Simulation summary

| Crystal | Symmetry | System | Functional | Remark | Specific surface energy [J/m2] |
|---|---|---|---|---|---|
| Ti₄SiC₂S(11-20) | P-6m2, hexagonal | 4.6 Å film | PET-OMAD-S (machine-learned potential) | - | 2.54 |
| Ag2SnSe2Te | Cmc21 | (010) surface, 11.3 Å film | PET-OMAD-S (machine-learned potential) | - | 0.19 |
| NiAgAl₃(11-20) | R3m, rhombohedral | 8.5 Å film | DFT-r2SCAN | - | 1.20 |
| RhPd5 | P4/mmm | (110) surface, 5.8 Å film | DFT-r2SCAN | - | 1.86 |
| Ca₅MgS₆(010) | C2/m, monoclinic | 11.8 Å film | MACE-MPA-0 (machine-learned potential) | - | 0.87 |
| Hf₂Ni₂Sn(100) | P4₂/mnm, tetragonal | 3.5 Å film | SevenNet-l3i5 (machine-learned potential) | - | 1.41 |
| L21 ScPd₂In(110) | - | 9.2 Å film | DFT-PBEsol | - | 1.30 |
| Fe5Sn | P-3m1 | (10-10) surface, 10.6 Å film | PET-OMat-S (machine-learned potential) | - | 1.98 |
| Y3NbRu4 | P4/mmm | (110) surface, 6.9 Å film | DFT-HSE06 | doubtful: it includes the strain energy of another functional's geometry | 1.93 |
| L12 TaIr₃(311) | - | 3.5 Å film | DFT-HSE06 | doubtful: it includes the strain energy of another functional's geometry | 3.60 |
| La₂WN₄(001) | Fddd, orthorhombic | 16.4 Å film | PET-MAD-S 1.6+D3(BJ) (machine-learned potential) | - | 1.27 |
| AgCu₆(110) | Immm, orthorhombic | 10.5 Å film | DFT-r2SCAN | - | 1.39 |
| Y₂RuNi(110) | P4/mmm, tetragonal | 11.9 Å film | DFT-PBEsol | - | 1.55 |
| Fe₄Co(10-10) | P-3m1, trigonal | 6.3 Å film | DFT-PBEsol | doubtful | 3.26 |
| Zr3Ru2Si4 | C2/m | (010) surface, 8.0 Å film | PET-MAD-S 1.6 (machine-learned potential) | - | 2.23 |
| Pd₄AuZn₅(110) | P4/mmm, tetragonal | 4.1 Å film | r2SCAN+rVV10+SOC | doubtful: it includes the strain energy of another functional's geometry | 1.65 |
| Sc3Au2Cu | P4/mmm | (101) surface, 12.6 Å film | DFT-PBEsol | - | 1.59 |
| CoPdNi₂(11-20) | P3m1, trigonal | 5.1 Å film | MACE-MPA-0 (machine-learned potential) | - | 1.91 |
| In2Al2PSb3 | Cm | (010) surface, 8.7 Å film | r2SCAN+D3(BJ)-ATM+SOC | doubtful: it includes the strain energy of another functional's geometry | 0.65 |
| CuInSn(11-20) | R-3m, rhombohedral | 8.9 Å film | MS0 | doubtful: it includes the strain energy of another functional's geometry | 0.67 |
| MgHf4InN2 | P-6m2 | (11-20) surface, 6.4 Å film | DFT-HSE06 | doubtful: it includes the strain energy of another functional's geometry | 1.82 |
| KBiS₂(10-10) | P-3m1, trigonal | 10.5 Å film | MS1 | doubtful: it includes the strain energy of another functional's geometry | 0.30 |
| K₃BP₂(110) | C2/c, monoclinic | 18.5 Å film | DFT-PBEsol | - | 0.25 |
| Ba2As | Fm-3m | (110) surface, 13.6 Å film | DFT-PBEsol | - | 0.48 |
| Ru₂RhPt(110) | P4mm, tetragonal | 7.6 Å film | WC | doubtful: it includes the strain energy of another functional's geometry | 3.05 |
| Co₂CuAl₂(110) | I4/mmm, tetragonal | 4.0 Å film | vdW-DF2 | doubtful: it includes the strain energy of another functional's geometry | 1.18 |
| PdAuIn₄(101) | P4/mmm, tetragonal | 3.7 Å film | PET-OMat-S (machine-learned potential) | - | 0.49 |
| In3GaPSb3 | Cm | (010) surface, 4.4 Å film | GAM | doubtful: it includes the strain energy of another functional's geometry | 0.24 |
| Y₅RhAu₄(110) | P4/mmm, tetragonal | 10.0 Å film | PET-OMAD-S (machine-learned potential) | - | 0.95 |
| RuZn4 | I4/m | (110) surface, 17.7 Å film | DFT-PBEsol | - | 1.21 |
| Ni₂SeTe₂(001) | P-1, triclinic | 5.0 Å film | SevenNet-0 (machine-learned potential) | - | 0.12 |
| Ti₆N₂O(10-10) | P-31m, trigonal | 13.4 Å film | DFT-r2SCAN | - | 2.81 |